formula, symmetry, functional, remark, net spin moment [μB per atom]
La2Pt6Si, "P4mm, #99", DFT-LDA, -, 0.0
pyrite-type MgF2, -, r2SCAN meta-GGA, -, 0.0
NaMgSbO4, "Pbcn, #60", r2SCAN meta-GGA, -, 0.0
Ca16Bi12Sc15TaS20, R3m, r²SCAN+rVV10, the magnetic order is undecided, 0.0
Hf2TiO6, "P-1, #2", r2SCAN meta-GGA, -, 0.0
Na2Ag3MgTe4, "P-3m1, #164", r2SCAN meta-GGA, -, 0.0
MgSc2SnN4, "I4/mmm, #139", r2SCAN meta-GGA, -, 0.0
HfNiP, "Pnma, #62", r2SCAN meta-GGA, -, 0.0